Relaxed structures from a DFT study of these cases, among others:
- the reaction Hf(CH3)3* + F* + CH4(g) → Hf(CH3)4* + HF(g) at a top Hf atom (originally bonded to 6 F) on HfF4(-111)
- the reaction Hf(CH3)4* → Hf vacancy + Hf(CH3)4(g) at a top Hf atom (originally bonded to 6 F) on HfF4(-111)
- the reaction Hf* + 4 F* → Hf vacancy + HfF4(g) at a top Hf atom (originally bonded to 6 F) on HfF4(-111)
- the reaction Hf* + 4 F* + 4 CH4(g) → Hf vacancy + Hf(CH3)4(g) + 4 HF(g) at a top Hf atom (originally bonded to 6 F) on HfF4(-111)
- the etch reaction HfF4(s) + 4 CH4(g) → Hf(CH3)4(g) + 4 HF(g) of bulk HfF4 (C2/c)
- the reaction Hf(CH3)3* + F* + Al(CH3)3(g) → Hf(CH3)4* + AlF(CH3)2(g) at a top Hf atom (originally bonded to 6 F) on HfF4(-111)
- the reaction Hf* + 4 F* + 4 Al(CH3)3(g) → Hf vacancy + Hf(CH3)4(g) + 4 AlF(CH3)2(g) at a top Hf atom (originally bonded to 6 F) on HfF4(-111)
- a top Hf atom (originally bonded to 6 F) carrying 3 CH3 (the surface has 3 F fewer) on HfF4(-111)

They can include metastable forms and reference structures, such as a clean host or a free molecule. Learned potentials proposed many of the starting structures, and made any amorphous part.

A slab (C4F152H12Hf39), relaxed in r2SCAN+rVV10 with the first 69 atoms held:
207
Lattice="12.5099 0 0 -5.5877 14.193 0 0 0 35" pbc="T T F"
F 2.806 2.562 6
F 9.289 7.303 6.003
F 3.25 12.025 6.001
F 7.399 2.317 6.46
F 1.357 7.042 6.458
F 7.832 11.774 6.458
F 9.179 4.508 6.99
F 3.135 9.234 7.002
F -2.896 13.965 7
Hf 2.873 1.562 7.592
Hf 9.352 6.297 7.591
Hf 3.318 11.026 7.593
F 4.962 1.694 7.654
F -1.068 6.424 7.657
F 5.406 11.157 7.656
F 10.967 2.08 7.878
F 4.935 6.812 7.878
F -1.099 11.543 7.879
F 0.926 1.595 8.066
F 7.404 6.326 8.066
F 1.37 11.058 8.068
Hf 6.797 2.468 8.224
Hf 0.766 7.2 8.225
Hf 7.242 11.93 8.226
F 5.95 4.295 8.403
F -0.084 9.026 8.404
F 6.392 13.757 8.407
F 2.838 3.26 8.813
F 9.318 7.992 8.816
F 3.283 12.723 8.813
F 7.476 0.687 8.967
F 1.449 5.42 8.967
F 7.925 10.15 8.967
F 8.323 3.148 9.326
F 2.291 7.88 9.329
F -3.742 12.61 9.329
F 3.163 0.768 9.55
Hf 11.789 1.54 9.489
F 9.638 5.498 9.549
Hf 5.758 6.271 9.489
Hf -0.275 11.001 9.49
F 3.607 10.232 9.551
F 9.937 0.584 9.859
F 3.909 5.311 9.859
F -2.126 10.045 9.86
F 5.786 2.323 10.029
F 0.604 3.093 10.028
F -0.245 7.053 10.029
F 7.082 7.824 10.027
F 6.231 11.78 10.029
F 1.05 12.554 10.03
F 10.603 3.17 10.136
F 4.571 7.9 10.135
F -1.461 12.632 10.136
F 0.861 0.434 10.394
F 7.336 5.162 10.395
F 1.303 9.893 10.395
Hf 2.266 4.192 10.596
Hf 8.743 8.924 10.597
Hf 2.71 13.655 10.597
F 3.833 2.986 11.087
Hf 9.09 4.203 11.057
F -2.197 7.72 11.088
Hf 3.058 8.934 11.057
F 4.281 12.452 11.087
Hf -2.975 13.665 11.057
F 6.87 0.623 11.476
F 0.838 5.354 11.476
F 7.316 10.086 11.477
F 11.542 1.496 11.602
F 5.502 6.227 11.62
F -0.541 10.905 11.608
F 4.404 0.508 11.7
F -1.628 5.232 11.69
F 4.828 9.958 11.694
F 7.499 3.023 11.784
F 1.437 7.775 11.788
F -4.536 12.451 11.791
Hf -0.494 6.92 12.042
Hf 5.969 11.645 12.032
Hf 5.54 2.198 12.058
F 9.231 0.397 12.234
F 3.207 5.145 12.242
F -2.849 9.852 12.249
F 1.704 3.069 12.308
F 8.18 7.761 12.267
F 2.132 12.534 12.346
F 2.083 0.629 12.638
F 9.863 3.016 12.594
F 3.811 7.746 12.564
F -2.156 12.477 12.57
F 8.549 5.334 12.651
F 2.505 10.044 12.684
F 5.96 13.537 12.754
F 5.468 4.086 12.867
F -0.599 8.809 12.936
Hf 10.648 1.241 13.447
F 3.932 2.235 13.442
F -2.087 6.936 13.417
Hf -1.453 10.726 13.448
F 4.352 11.717 13.397
Hf 4.603 6.045 13.482
F 0.125 1.586 13.806
F 6.341 1.571 13.841
F 0.291 6.334 13.827
F 6.599 6.326 13.808
F 6.646 10.95 13.845
F 0.518 11.017 13.815
Hf 8.548 6.838 14.132
Hf 2.048 2.144 14.17
F -3.423 11.117 14.224
Hf 2.478 11.527 14.178
F 8.75 1.494 14.347
F 2.696 6.271 14.32
F 8.055 8.821 14.457
F 1.451 4.072 14.556
F 1.886 13.506 14.697
F 4.696 7.591 14.914
F -1.359 12.253 14.92
F 10.802 0.005 15.01
F 2.637 0.25 14.98
F 10.748 2.752 14.967
F 9.236 5 14.98
F 3.277 9.799 15.081
F 4.758 4.861 15.19
F -1.563 9.65 15.249
Hf 7.717 10.589 15.569
F 3.791 12.12 15.642
Hf 7.273 1.129 15.685
F 3.431 2.536 15.747
Hf 1.209 5.946 15.661
F -2.618 7.34 15.701
F 5.263 0.194 15.774
F -0.649 4.886 15.79
F 7.534 6.799 15.928
F 0.976 2.085 15.995
F 6.07 9.447 16.037
F 1.38 11.452 15.965
F 6.005 2.656 16.12
F -0.111 7.451 16.114
F 6.506 12.102 16.19
F 8.546 2.67 16.51
Hf 10.129 3.976 16.504
F 2.71 4.834 16.49
F 2.541 7.47 16.464
F -3.454 11.975 16.518
Hf -2.001 13.441 16.483
F 9.035 0.268 16.696
Hf 4.152 8.763 16.735
F -3.687 9.457 16.745
Hf 4.399 3.828 17.106
Hf 4.81 13.024 17.149
F 5.324 7.12 17.239
Hf -1.736 8.524 17.182
F 11.922 0.231 17.349
F 0.014 9.627 17.32
F 1.973 0.166 17.421
F 6.167 4.834 17.384
F -0.761 12.057 17.404
F 11.319 2.609 17.496
F 8.611 4.967 17.471
F 2.522 9.813 17.501
F 6.86 0.662 17.612
F 4.838 10.828 17.599
F 0.895 5.713 17.664
Hf 0.725 1.782 18.037
Hf 7.259 6.555 17.965
Hf 1.109 11.25 18.036
F 2.772 12.372 17.965
F 2.548 2.654 18.066
F -1.617 4.98 18.097
F 9.206 7.338 18.093
F 4.261 0.166 18.151
F 6.935 8.476 18.477
H 7.399 12.109 18.485
F 5.181 2.51 18.571
F 3.972 4.882 18.626
F -2.105 9.742 18.595
F -0.805 7.369 18.683
H 3.294 7.665 18.753
F 4.9 13.191 19.023
C 4.045 8.413 19.054
F 0.409 3.601 19.172
H -4.197 10.865 19.342
C 7.361 11.41 19.324
F 0.658 12.967 19.303
Hf 5.822 0.766 19.464
Hf -0.119 5.575 19.475
F 0.671 0.921 19.701
F 7.066 5.954 19.737
H 4.717 7.78 19.658
H 3.459 9.06 19.724
F 1.121 10.366 19.698
Hf 5.737 9.983 19.752
F 7.399 1.446 20.232
H 7.344 12.051 20.218
F 1.375 6.267 20.386
H 3.5 11.526 20.522
F 4.646 0.7 20.927
F -1.363 5.337 20.867
C 4.346 11.068 21.047
H 7.687 8.534 21.142
C 6.709 8.949 21.403
H 4.882 11.889 21.539
H 6.116 8.142 21.846
H 3.932 10.43 21.836
H 6.867 9.693 22.196

A slab (C4F152H12Hf39), relaxed in r2SCAN+rVV10 with the first 69 atoms held:
207
Lattice="12.5099 0 0 -5.5877 14.193 0 0 0 35" pbc="T T F"
F 2.806 2.562 6
F 9.289 7.303 6.003
F 3.25 12.025 6.001
F 7.399 2.317 6.46
F 1.357 7.042 6.458
F 7.832 11.774 6.458
F 9.179 4.508 6.99
F 3.135 9.234 7.002
F -2.896 13.965 7
Hf 2.873 1.562 7.592
Hf 9.352 6.297 7.591
Hf 3.318 11.026 7.593
F 4.962 1.694 7.654
F -1.068 6.424 7.657
F 5.406 11.157 7.656
F 10.967 2.08 7.878
F 4.935 6.812 7.878
F -1.099 11.543 7.879
F 0.926 1.595 8.066
F 7.404 6.326 8.066
F 1.37 11.058 8.068
Hf 6.797 2.468 8.224
Hf 0.766 7.2 8.225
Hf 7.242 11.93 8.226
F 5.95 4.295 8.403
F -0.084 9.026 8.404
F 6.392 13.757 8.407
F 2.838 3.26 8.813
F 9.318 7.992 8.816
F 3.283 12.723 8.813
F 7.476 0.687 8.967
F 1.449 5.42 8.967
F 7.925 10.15 8.967
F 8.323 3.148 9.326
F 2.291 7.88 9.329
F -3.742 12.61 9.329
F 3.163 0.768 9.55
Hf 11.789 1.54 9.489
F 9.638 5.498 9.549
Hf 5.758 6.271 9.489
Hf -0.275 11.001 9.49
F 3.607 10.232 9.551
F 9.937 0.584 9.859
F 3.909 5.311 9.859
F -2.126 10.045 9.86
F 5.786 2.323 10.029
F 0.604 3.093 10.028
F -0.245 7.053 10.029
F 7.082 7.824 10.027
F 6.231 11.78 10.029
F 1.05 12.554 10.03
F 10.603 3.17 10.136
F 4.571 7.9 10.135
F -1.461 12.632 10.136
F 0.861 0.434 10.394
F 7.336 5.162 10.395
F 1.303 9.893 10.395
Hf 2.266 4.192 10.596
Hf 8.743 8.924 10.597
Hf 2.71 13.655 10.597
F 3.833 2.986 11.087
Hf 9.09 4.203 11.057
F -2.197 7.72 11.088
Hf 3.058 8.934 11.057
F 4.281 12.452 11.087
Hf -2.975 13.665 11.057
F 6.87 0.623 11.476
F 0.838 5.354 11.476
F 7.316 10.086 11.477
F 11.547 1.495 11.595
F 5.521 6.254 11.627
F -0.553 10.919 11.614
F 4.407 0.508 11.711
F -1.626 5.228 11.694
F 4.828 9.952 11.683
F 7.509 3.01 11.774
F 1.466 7.757 11.791
F -4.543 12.474 11.785
Hf -0.496 6.921 12.042
Hf 5.547 2.194 12.053
Hf 5.985 11.634 12.056
F 9.231 0.41 12.221
F 3.209 5.161 12.228
F 1.715 3.103 12.335
F 8.168 7.749 12.26
F -2.858 9.859 12.252
F 2.114 12.579 12.365
F 2.086 0.654 12.63
F 9.856 3.013 12.592
F 8.536 5.341 12.643
F 3.853 7.78 12.622
F -2.186 12.479 12.583
F 2.473 10.07 12.651
F 5.486 4.104 12.788
F 5.933 13.541 12.784
F -0.589 8.808 12.9
Hf 10.654 1.249 13.435
F -2.104 6.94 13.397
F 4.337 11.67 13.376
F 3.947 2.259 13.451
Hf 4.609 6.01 13.459
Hf -1.474 10.727 13.469
F 0.126 1.635 13.787
F 0.293 6.347 13.839
F 0.507 11.043 13.814
F 6.719 10.993 13.825
F 6.359 1.638 13.862
F 6.589 6.322 13.876
Hf 8.538 6.858 14.144
Hf 2.444 11.555 14.135
Hf 2.06 2.136 14.174
F 2.699 6.294 14.302
F 8.75 1.424 14.351
F -3.328 11.051 14.355
F 8.114 8.794 14.456
F 1.475 4.078 14.62
F 1.739 13.474 14.771
F 10.727 2.791 14.932
F -1.285 12.311 14.909
F 10.823 0.091 15.045
F 2.658 0.26 14.965
F 9.142 4.984 14.981
F 3.304 9.765 14.968
F 4.714 4.754 15.066
F 4.699 7.47 15.075
F -1.369 9.599 15.241
F 3.728 12.236 15.532
Hf 7.271 1.146 15.702
Hf 1.24 5.932 15.658
F -2.501 7.205 15.688
Hf 7.689 10.604 15.732
F 5.238 0.341 15.779
F 3.436 2.541 15.771
F -0.692 4.942 15.76
F 6.052 9.383 15.785
F 6.449 12.256 15.945
F 0.978 2.058 15.982
F 7.547 6.916 16.026
F 1.49 11.209 15.99
F -0.019 7.477 16.143
F 6.074 2.748 16.19
F 8.58 2.64 16.505
Hf 10.116 3.992 16.476
F 2.809 4.929 16.513
F 2.56 7.477 16.483
F -3.327 12.027 16.539
Hf -1.953 13.475 16.476
Hf 4.154 8.849 16.551
F -3.435 9.352 16.586
F 9.038 0.26 16.727
Hf 4.843 13.004 17.05
Hf 4.405 3.819 17.126
Hf -1.671 8.438 17.117
F 5.958 5.183 17.239
F 4.703 10.737 17.213
F 2.002 0.201 17.403
F 11.9 0.245 17.397
F 11.345 2.635 17.438
F 8.508 4.911 17.437
F -0.605 12.111 17.355
F -0.049 9.645 17.48
F 6.854 0.629 17.609
F 0.863 5.563 17.632
F 5.418 7.719 17.72
F 2.62 9.624 17.718
F 2.82 12.334 17.932
Hf 0.724 1.769 18.03
F 9.316 7.19 18.022
C 7.408 10.805 17.996
F 2.525 2.69 18.052
F -1.678 4.955 18.107
Hf 7.332 6.554 18.055
Hf 1.182 11.222 18.075
F 4.269 0.125 18.208
H -4.07 10.632 18.313
H 7.168 11.811 18.343
H 6.699 10.115 18.448
F 5.208 2.48 18.565
F 3.991 4.762 18.718
F -0.736 7.309 18.657
F -2.251 9.449 18.741
F 5.085 12.83 18.913
F 0.364 3.535 19.218
F 7.473 8.216 19.234
F 0.729 12.951 19.326
Hf 5.846 0.741 19.482
Hf -0.129 5.512 19.474
F 7.143 5.563 19.639
F 0.718 0.889 19.687
H -2.376 11.971 19.701
F 1.13 10.401 19.765
F 7.442 1.437 20.197
F 1.359 6.165 20.412
Hf 8.57 9.72 20.384
C -3.095 11.745 20.498
H -3.85 12.539 20.5
F -1.413 5.312 20.838
F 4.721 0.687 20.983
H 6.099 10.638 21.251
H -2.71 7.452 21.423
H -1.555 8.795 21.42
H -2.546 11.822 21.447
C -2.601 8.528 21.61
C 6.88 10.024 21.717
H 6.416 9.083 22.035
H 7.197 10.552 22.624
H -2.797 8.687 22.676

A slab (C4F152H12Hf39), relaxed in r2SCAN+rVV10 with the first 69 atoms held:
207
Lattice="12.5099 0 0 -5.5877 14.193 0 0 0 35" pbc="T T F"
F 2.806 2.562 6
F 9.289 7.303 6.003
F 3.25 12.025 6.001
F 7.399 2.317 6.46
F 1.357 7.042 6.458
F 7.832 11.774 6.458
F 9.179 4.508 6.99
F 3.135 9.234 7.002
F -2.896 13.965 7
Hf 2.873 1.562 7.592
Hf 9.352 6.297 7.591
Hf 3.318 11.026 7.593
F 4.962 1.694 7.654
F -1.068 6.424 7.657
F 5.406 11.157 7.656
F 10.967 2.08 7.878
F 4.935 6.812 7.878
F -1.099 11.543 7.879
F 0.926 1.595 8.066
F 7.404 6.326 8.066
F 1.37 11.058 8.068
Hf 6.797 2.468 8.224
Hf 0.766 7.2 8.225
Hf 7.242 11.93 8.226
F 5.95 4.295 8.403
F -0.084 9.026 8.404
F 6.392 13.757 8.407
F 2.838 3.26 8.813
F 9.318 7.992 8.816
F 3.283 12.723 8.813
F 7.476 0.687 8.967
F 1.449 5.42 8.967
F 7.925 10.15 8.967
F 8.323 3.148 9.326
F 2.291 7.88 9.329
F -3.742 12.61 9.329
F 3.163 0.768 9.55
Hf 11.789 1.54 9.489
F 9.638 5.498 9.549
Hf 5.758 6.271 9.489
Hf -0.275 11.001 9.49
F 3.607 10.232 9.551
F 9.937 0.584 9.859
F 3.909 5.311 9.859
F -2.126 10.045 9.86
F 5.786 2.323 10.029
F 0.604 3.093 10.028
F -0.245 7.053 10.029
F 7.082 7.824 10.027
F 6.231 11.78 10.029
F 1.05 12.554 10.03
F 10.603 3.17 10.136
F 4.571 7.9 10.135
F -1.461 12.632 10.136
F 0.861 0.434 10.394
F 7.336 5.162 10.395
F 1.303 9.893 10.395
Hf 2.266 4.192 10.596
Hf 8.743 8.924 10.597
Hf 2.71 13.655 10.597
F 3.833 2.986 11.087
Hf 9.09 4.203 11.057
F -2.197 7.72 11.088
Hf 3.058 8.934 11.057
F 4.281 12.452 11.087
Hf -2.975 13.665 11.057
F 6.87 0.623 11.476
F 0.838 5.354 11.476
F 7.316 10.086 11.477
F 11.553 1.481 11.599
F 5.527 6.253 11.62
F -0.548 10.931 11.628
F 4.413 0.507 11.711
F -1.627 5.226 11.696
F 4.838 9.939 11.68
F 7.502 3.016 11.772
F 1.452 7.769 11.792
F -4.556 12.478 11.796
Hf 5.545 2.198 12.048
Hf -0.5 6.925 12.042
Hf 5.985 11.614 12.068
F 9.239 0.395 12.219
F 3.227 5.159 12.204
F -2.864 9.874 12.245
F 1.719 3.109 12.35
F 8.195 7.768 12.28
F 2.08 12.594 12.342
F 2.102 0.656 12.632
F 9.854 2.986 12.585
F 3.838 7.773 12.605
F 2.46 10.113 12.597
F -2.201 12.478 12.585
F 8.54 5.338 12.65
F 5.478 4.106 12.81
F 5.927 13.523 12.823
F -0.613 8.811 12.904
Hf 10.668 1.228 13.432
F -2.086 6.925 13.426
F 4.319 11.663 13.352
F 3.955 2.25 13.463
Hf 4.626 6.02 13.454
Hf -1.492 10.727 13.473
F 0.146 1.606 13.788
F 0.327 6.363 13.821
F 6.378 1.683 13.859
F 6.595 6.377 13.855
F 6.672 10.923 13.858
F 0.496 10.989 13.854
Hf 2.411 11.586 14.1
Hf 2.068 2.143 14.183
Hf 8.553 6.85 14.182
F 8.777 1.372 14.347
F 2.732 6.217 14.273
F -3.366 11.035 14.358
F 8.075 8.772 14.513
F 1.501 4.064 14.662
F 1.693 13.523 14.725
F 10.764 2.756 14.908
F 3.201 9.837 14.909
F -1.288 12.325 14.893
F 2.663 0.282 14.992
F 9.188 4.966 14.976
F 4.67 7.541 15.008
F 10.862 0.095 15.1
F 4.829 4.829 15.128
F -1.41 9.622 15.252
F 3.72 12.359 15.445
Hf 1.248 5.967 15.643
Hf 7.267 1.174 15.684
F -0.657 4.909 15.704
F -2.557 7.238 15.736
F 5.216 0.377 15.777
F 3.434 2.612 15.784
Hf 7.699 10.566 15.784
F 6.46 12.251 15.936
F 0.967 2.025 16.001
F 6.1 9.299 15.997
F 1.53 11.372 16.001
F 7.555 6.776 16.05
F -0.107 7.412 16.138
F 6.091 2.779 16.189
F 2.377 7.625 16.265
F 8.601 2.641 16.436
Hf 10.185 3.973 16.447
F 2.888 5.053 16.517
Hf 4.089 8.874 16.506
F -3.29 12.002 16.528
Hf -1.941 13.468 16.481
F -3.471 9.344 16.659
F 9.048 0.283 16.755
Hf 4.822 13.008 16.972
Hf 4.435 3.883 17.124
F 4.676 10.843 17.095
Hf -1.628 8.515 17.163
F 0.128 9.632 17.333
F 1.981 0.158 17.429
F 11.862 0.204 17.439
F 11.351 2.595 17.443
F 6.023 5.174 17.427
F -0.592 12.116 17.351
F 8.64 4.815 17.481
F 6.85 0.624 17.581
F 0.903 5.535 17.609
F 2.637 9.709 17.721
F 4.62 7.593 17.797
Hf 0.725 1.765 18.034
F -1.575 4.975 18.046
F 2.907 12.37 17.99
F 2.506 2.646 18.072
Hf 7.51 6.474 18.123
C 7.435 10.967 18.065
Hf 1.203 11.243 18.067
H 7.495 12.065 18.1
F 4.265 0.12 18.22
F 9.405 7.261 18.16
H 6.485 10.558 18.42
F 5.223 2.484 18.541
F 6.959 8.234 18.564
F -1.99 9.722 18.602
H 8.275 10.531 18.606
F -0.641 7.355 18.686
F 3.947 4.693 18.758
F 5.293 12.673 18.923
F 0.365 3.511 19.22
F 0.759 12.978 19.312
Hf 5.861 0.763 19.462
Hf -0.079 5.534 19.455
F 0.604 0.787 19.661
F 7.453 5.676 19.827
F 1.111 10.422 19.754
H -3.132 12.96 19.845
F 7.48 1.427 20.162
F 1.429 6.101 20.417
Hf 6.8 12.028 20.356
C -3.6 12.453 20.697
F -1.375 5.331 20.805
H -3.049 11.52 20.87
F 4.744 0.719 20.973
H 5.547 9.62 20.962
H 7.297 9.427 21.087
C 6.468 10.112 21.297
H 11.261 0.139 21.479
H -3.451 13.102 21.567
C 5.754 13.288 21.796
H 4.738 12.917 21.978
H 6.397 10.235 22.384
H 6.275 13.28 22.762

A slab (C4F152H12Hf39), relaxed in r2SCAN+rVV10 with the first 69 atoms held:
207
Lattice="12.5099 0 0 -5.5877 14.193 0 0 0 35" pbc="T T F"
F 2.806 2.562 6
F 9.289 7.303 6.003
F 3.25 12.025 6.001
F 7.399 2.317 6.46
F 1.357 7.042 6.458
F 7.832 11.774 6.458
F 9.179 4.508 6.99
F 3.135 9.234 7.002
F -2.896 13.965 7
Hf 2.873 1.562 7.592
Hf 9.352 6.297 7.591
Hf 3.318 11.026 7.593
F 4.962 1.694 7.654
F -1.068 6.424 7.657
F 5.406 11.157 7.656
F 10.967 2.08 7.878
F 4.935 6.812 7.878
F -1.099 11.543 7.879
F 0.926 1.595 8.066
F 7.404 6.326 8.066
F 1.37 11.058 8.068
Hf 6.797 2.468 8.224
Hf 0.766 7.2 8.225
Hf 7.242 11.93 8.226
F 5.95 4.295 8.403
F -0.084 9.026 8.404
F 6.392 13.757 8.407
F 2.838 3.26 8.813
F 9.318 7.992 8.816
F 3.283 12.723 8.813
F 7.476 0.687 8.967
F 1.449 5.42 8.967
F 7.925 10.15 8.967
F 8.323 3.148 9.326
F 2.291 7.88 9.329
F -3.742 12.61 9.329
F 3.163 0.768 9.55
Hf 11.789 1.54 9.489
F 9.638 5.498 9.549
Hf 5.758 6.271 9.489
Hf -0.275 11.001 9.49
F 3.607 10.232 9.551
F 9.937 0.584 9.859
F 3.909 5.311 9.859
F -2.126 10.045 9.86
F 5.786 2.323 10.029
F 0.604 3.093 10.028
F -0.245 7.053 10.029
F 7.082 7.824 10.027
F 6.231 11.78 10.029
F 1.05 12.554 10.03
F 10.603 3.17 10.136
F 4.571 7.9 10.135
F -1.461 12.632 10.136
F 0.861 0.434 10.394
F 7.336 5.162 10.395
F 1.303 9.893 10.395
Hf 2.266 4.192 10.596
Hf 8.743 8.924 10.597
Hf 2.71 13.655 10.597
F 3.833 2.986 11.087
Hf 9.09 4.203 11.057
F -2.197 7.72 11.088
Hf 3.058 8.934 11.057
F 4.281 12.452 11.087
Hf -2.975 13.665 11.057
F 6.87 0.623 11.476
F 0.838 5.354 11.476
F 7.316 10.086 11.477
F 11.551 1.524 11.612
F 5.448 6.169 11.565
F -0.551 10.944 11.607
F 4.407 0.504 11.711
F -1.667 5.254 11.72
F 4.842 9.972 11.709
F 7.518 3.008 11.78
F 1.481 7.744 11.785
F -4.552 12.473 11.773
Hf -0.49 6.933 12.036
Hf 5.541 2.196 12.051
Hf 5.987 11.647 12.059
F 9.229 0.432 12.228
F 3.207 5.128 12.226
F -2.844 9.86 12.226
F 1.696 3.082 12.328
F 8.217 7.784 12.262
F 2.147 12.566 12.357
F 2.091 0.646 12.636
F 9.888 3.036 12.612
F 3.855 7.778 12.594
F 2.503 10.098 12.629
F -2.218 12.467 12.604
F 8.484 5.305 12.676
F 5.932 13.567 12.742
F -0.548 8.823 12.82
F 5.498 4.089 12.857
Hf 10.651 1.248 13.439
F 3.943 2.257 13.446
F -2.083 7.004 13.445
F 4.37 11.719 13.443
Hf 4.591 6.033 13.461
Hf -1.463 10.709 13.459
F 6.519 6.61 13.622
F 0.129 1.565 13.827
F 6.34 1.571 13.84
F 0.267 6.335 13.827
F 0.523 11.086 13.794
F 6.789 11.165 13.901
Hf 8.532 6.82 14.087
Hf 2.06 2.156 14.177
Hf 2.479 11.529 14.18
F 8.757 1.544 14.345
F 2.667 6.234 14.256
F -3.378 10.837 14.361
F 7.856 8.72 14.539
F 1.498 4.079 14.6
F 2.051 13.547 14.718
F 9.393 5.03 14.938
F -1.405 12.225 14.948
F 2.7 0.317 14.985
F 10.763 2.69 15.015
F 4.572 7.466 15.033
F 3.029 9.737 15.018
F 5.193 14.127 15.018
F -1.281 9.53 15.129
F 4.879 4.872 15.158
Hf 1.201 5.937 15.644
F 5.663 9.655 15.578
Hf 7.263 1.171 15.676
F 7.403 6.381 15.722
F -2.82 7.453 15.74
Hf 7.608 10.398 15.702
F 5.309 0.162 15.769
F 3.435 2.646 15.754
F -0.605 4.804 15.764
F 3.864 11.943 15.758
F 0.977 2.103 16.001
F 1.347 11.616 15.957
F 6.008 2.702 16.125
F -0.261 7.314 16.145
F 2.257 7.595 16.312
F -3.622 12.189 16.429
F 8.51 2.779 16.488
Hf 10.155 3.996 16.499
F 2.872 5.053 16.473
F 6.419 11.927 16.464
Hf -2.035 13.434 16.484
F -3.162 9.865 16.648
F 9.054 0.423 16.704
Hf 4.029 8.711 16.679
Hf 4.818 13.164 17.034
Hf 4.457 3.915 17.105
F 7.36 8.786 17.129
Hf -1.618 8.604 17.166
F 0.156 9.659 17.226
F 11.909 0.316 17.34
F 5.46 7.336 17.322
F -0.807 12.044 17.429
F 2.007 0.27 17.451
F 11.317 2.65 17.537
F 6.189 4.964 17.47
F 8.658 5.092 17.472
F 2.62 10.054 17.455
F 6.875 0.713 17.61
F 0.928 5.591 17.65
Hf 7.404 6.752 17.74
F 5.052 10.038 17.88
Hf 1.125 11.352 18.006
F 2.815 12.52 17.958
F 4.287 0.176 18.136
Hf 0.751 1.854 18.053
F 2.533 2.769 18.059
F -1.587 5.033 18.061
F 9.293 7.493 18.135
H 3.054 7.007 18.437
F 5.191 2.546 18.557
F 3.991 4.855 18.685
F -0.672 7.386 18.687
F -1.834 9.693 18.713
C 3.464 7.94 18.837
F 5.194 12.704 18.825
F 0.386 3.601 19.239
H 7.172 10.963 19.304
F 0.674 13.016 19.295
H 2.617 8.393 19.374
Hf 5.812 0.814 19.453
Hf -0.099 5.597 19.479
F 6.979 6.68 19.57
H 4.138 7.477 19.585
F 1.119 10.39 19.628
F 0.658 0.934 19.686
H 7.609 9.382 19.987
Hf 4.806 9.623 20.003
C 6.915 10.225 20.073
F 7.403 1.471 20.221
H 3.27 11.961 20.424
F 1.378 6.186 20.486
F -1.417 5.367 20.803
F 4.645 0.744 20.923
H 7.122 10.691 21.044
C 3.707 11.176 21.045
H 5.627 7.342 21.542
C 5.036 8.249 21.685
H 2.923 10.759 21.685
H 4.449 11.665 21.691
H 4.049 7.948 22.06
H 5.518 8.831 22.482
